According to PBEsol, Zr₂AgAl₂(100) in P4/mbm, tetragonal (thickness t = 6.6 Å) has a work function of 3.8 eV.